Simulation summary

added W atom in a-Si2N2O, q = +1, ensemble mean over amorphous models, lowest-energy site in each | r2SCAN (remark: this method missed its lab check; a learned potential made the glass; the guest binds to a flaw of the glass in some cells) | distance from W to its nearest neighbor 1.93 Å
Au (Fm-3m), W on Au's site at the 1/2⟨110⟩ edge dislocation, Burgers vector 1/2⟨110⟩, line along ⟨112⟩, glide plane (111), one defect per 10.0 Å of line | PBEsol | dNN(W) in the bulk 2.83 Å | Lowdin charge of W, bulk -0.18 e